{"formula": "bare Ru(0001) surface", "case": "reaction Ru(chd)(CO)3 → Ru(chd)(CO)2* + CO* (Ru(chd)(CO)3 = tricarbonyl(1,3-cyclohexadiene)ruthenium) at a full inhibitor layer of acetic acid (bound by AcOH → C2H3O2* + ½ H2; 7.6 per nm²), less one molecule per cell,, slab cell with a surface area of 1.57 nm²", "xc": "rev-vdW-DF2//r²SCAN+rVV10", "remark": "not checked against measurements; from a constrained structure, not a true saddle; the inhibitors move aside, over an unknown barrier", "energy of the transition state with respect to the separated reactants [eV]": 2.89, "barrier height measured from the adsorbed state [eV]": 3.25, "increase in TS energy caused by the inhibitor, relative to the uninhibited surface, each at its best site [eV]": 6.33}
{"formula": "clean InP(110) surface after uptake of 16.3 Cl atoms/nm²", "case": "reaction 1/2 Cl2(g) → Cl(surface), A = 1.47 nm² per surface cell", "xc": "HSE06//r²SCAN+rVV10", "remark": "r2SCAN+rVV10 missed its lab check on metals; a rebuilt layer, which a real surface needn't reach", "mean reaction energy between zero coverage and this coverage [eV]": -1.34, "mean energy of reaction for raising the coverage from 12.2 per nm² to this value [eV]": -0.97}
{"formula": "gaseous WSCl4", "case": "name: tetrachlorosulfidotungsten", "xc": "ωB97X-D3(BJ)", "d(W–S) [angstrom]": 2.063, "distance between the central W atom and a coordinating Cl atom [angstrom]": 2.280, "minimum Cl-W-Cl angle [°]": 86, "maximum Cl-W-Cl angle [°]": 151, "Cl–W–S interatomic angle [°]": 105}
{"formula": "bare NiSi(010), in the setting Pnma, whose b is the shortest axis", "case": "surface Si atom (bonded to 4 Ni and Si, and to O of the adsorbate; 0.1 Å above the adsorbate-free surface's top heavy atom) beside intact adsorbed acetone, coverage 0.89 per nm²", "xc": "r²SCAN ΔSCF on r²SCAN+rVV10 geometries", "remark": "its lab check passed, but had no case like this; the thin slab distorts; the surface is metastable, as it has a lower form", "Si 2p3/2 binding energy (referenced to the Fermi level, calibrated to one measured line) [eV]": 99.76, "Si 2p3/2 chemical shift referenced to the substrate's own Si 2p3/2 line [eV]": 0.19, "initial-state term of ΔE_B(Si 2p3/2) relative to the substrate line [eV]": 0.00, "screening component of the substrate-referenced silicon 2p3/2 binding-energy shift [eV]": 0.19}
{"formula": "Ru(acac) adsorbed on Ru/Si-terminated CsCl-type RuSi(110)", "case": "acac: acetylacetonate", "xc": "rev-vdW-DF2", "remark": "this method missed its lab check", "E_form using solid Ru and CH4, H2O and H2 gases as references [eV]": 5.67}
{"formula": "Be + Sb system (two neutral atoms in free space)", "case": "energies in the center-of-mass system, classical scattering by the repulsive branch of the lowest state identified", "xc": "scalar-relativistic CCSD(T)", "remark": "not checked against measurements", "σ_MT(E = 100 eV) [Å²]": 2.53, "σ_MT(E = 300 eV) [Å²]": 1.37, "σ_MT(E = 1000 eV) [Å²]": 0.604, "σ_MT(E = 3000 eV) [Å²]": 0.248}
{"formula": "4H-SiC", "sg": "P63mc", "case": "B on C's site next to B on C's site, 4H polytype, charge -1, spin 1/2, on the quasi-cubic site of C and the quasi-cubic site of C, about Cs symmetry, nucleus: Si with 2 C at 1.87 to 1.88 Å and 2 B at 1.96 Å, 1.96 Å from the atom with the most spin", "xc": "DD-PBE0 on HSE06 geometries", "spin density integrated over the atom's Voronoi cell [electrons]": 0.101}
{"formula": "InGaZnO4 (amorphous, low density, 5.24 g/cm³)", "case": "O atom (bonded to 3 Ga; 3.87 Å from the defect) at an O vacancy (charge 0; the missing O was bonded to 1 Ga and 3 Zn; nearest metals Ga at 1.6 Å, Zn at 1.7 Å, Zn at 2.5 Å, Zn at 2.6 Å and Zn at 3.7 Å)", "xc": "r2SCAN meta-GGA", "remark": "such values missed their lab check; a learned potential made the glass", "¹⁷O quadrupole coupling constant (C_Q) [MHz]": 5.85, "asymmetry parameter η of the electric field gradient tensor": 0.20}
{"formula": "amorphous In-Ga-Zn oxide (In:Ga:Zn = 10:1:1)", "case": "O atom (bonded to 3 In; to 4 In without the defect; 3.26 Å from the defect) at interstitial H (charge -1; as a hydroxyl; nearest metals In at 2.5 Å, In at 2.8 Å, In at 2.8 Å, Ga at 2.8 Å and Zn at 2.9 Å)", "xc": "r2SCAN meta-GGA", "remark": "such values missed their lab check; a learned potential made the glass; it may ionize in a larger cell; metals trap two of the electrons, and in HSE06 such forms are almost never as stable as charge +1; includes a lasting rearrangement of the glass", "¹⁷O quadrupole coupling constant (C_Q) [MHz]": 2.32, "asymmetry parameter η of the electric field gradient tensor": 0.61}
{"formula": "stack of two identically oriented WSe2 monolayers with an interlayer registry halfway between AbA BcB and AbA CaC", "case": "stacking written from the bottom layer up, anion sites capitalized, field-effect doping with two symmetric gates, 300 K electronic temperature, no relaxation upon doping", "xc": "rev-vdW-DF2 with spin-orbit coupling", "remark": "not checked against measurements", "relative electronic free energy at a hole concentration of 3×10¹³ cm⁻² (AbA BcB stacking as reference) [meV per unit cell]": 16.41, "relative electronic free energy at a hole concentration of 1×10¹³ cm⁻² (AbA BcB stacking as reference) [meV per unit cell]": 16.49, "relative electronic free energy at a hole concentration of 0.3×10¹³ cm⁻² (AbA BcB stacking as reference) [meV per unit cell]": 16.47, "electronic free energy relative to AbA BcB stacking with no carriers [meV per unit cell]": 16.45, "electronic free energy relative to AbA BcB stacking at an electron density of 0.3×10¹³ cm⁻² [meV per unit cell]": 16.46, "electronic free energy relative to AbA BcB stacking at an electron density of 1×10¹³ cm⁻² [meV per unit cell]": 16.47}
{"formula": "dissociation step *Ti(C6H6)(NH2) → *Ti(NH2) + *C6H6 on the (100) facet of TiN terminated by both N and Ti", "xc": "harmonic transition-state theory on rev-vdW-DF2", "remark": "this method missed its lab check on barriers", "log10(k_1/s⁻¹), forward step, T = 200 °C": -5.8, "log10(k_1/s⁻¹), forward step, T = 300 °C": -2.3, "log10(k_1/s⁻¹), forward step, T = 400 °C": 0.1, "lg(k_rev/s⁻¹) at 300 °C, site-normalised, unit coverages": 11.7}
{"formula": "amorphous phase of In-Ga-Zn-O with 1:1:2 cation stoichiometry", "case": "O atom (of a hydroxyl; neighbours Zn at 2.03 Å (which has 5 O), Zn at 2.07 Å (4 O), In at 2.48 Å (6 O); H at 0.970 Å; 0.97 Å from the defect) at interstitial H (charge -1; as a hydroxyl; nearest metals Zn at 2.4 Å, Zn at 2.5 Å, Zn at 2.6 Å, In at 2.8 Å and Zn at 3.1 Å)", "xc": "r²SCAN ΔSCF", "remark": "a learned potential made the glass; it may ionize in a larger cell; metals trap two of the electrons, and in HSE06 such forms are almost never as stable as charge +1; without the cell's charged background, about 0.2 eV higher per unit of positive charge", "O 1s core-level binding energy shift relative to the O average in the defect-free film [eV]": 1.11}
{"formula": "Rh on W's site in amorphous W36Si14N50", "case": "mean over sites", "xc": "RPBE on r²SCAN geometries", "remark": "not checked against measurements; a learned potential made the glass; the glass settled further at some sites", "E_sub with μ_Rh and μ_W set to the bulk elements [eV]": -0.14}
{"formula": "cyclo[CH2CH2CH2CH2CH2]* → cyclo[CH2CH2CH2CH2CH]* + H* on Si-terminated IrSi(011) (b < a < c)", "xc": "r²SCAN+rVV10//rev-vdW-DF2", "remark": "not checked against measurements", "Δ_rE for separately adsorbed species [eV]": -0.70}
{"formula": "AlMe2(OiPr) adsorbed on α-cristobalite SiO2(101) with 4.9 single silanols per nm²", "case": "molecular adsorbate, areal density 0.61 nm⁻²", "xc": "r²SCAN+rVV10", "surface preparation energy (distortion to the adsorption geometry) [eV]": 0.44, "E(adsorbate in adsorbed geometry) − E(relaxed free adsorbate) [eV]": 0.53, "adsorbate-surface interaction energy E_int at the adsorbed geometry [eV]": -2.64, "E_c^nl contribution to E_ads [eV]": -0.35}
{"formula": "non-crystalline In-Zn oxide of metal composition In:Zn = 1:3", "case": "In atom (neighbours O at 2.12, 2.13, 2.21, 2.24 and 2.25 Å; nearest metal Zn at 2.90 Å; 4.15 Å from the defect) at an O vacancy (charge +1; the missing O was bonded to 1 In and 3 Zn; nearest metals Zn at 1.8 Å, Zn at 2.0 Å, Zn at 2.4 Å, In at 2.6 Å and Zn at 3.1 Å)", "xc": "HSE06 on r²SCAN geometries", "remark": "a learned potential made the glass; it may ionize in a larger cell; this form is never the stable one in HSE06", "N_s↑ − N_s↓ in the atom's PAW sphere [electrons]": 0.003, "l = 1 projected spin population in the atom's PAW augmentation sphere [electrons]": 0.001, "d-projected spin population within the atomic PAW sphere [electrons]": 0.000}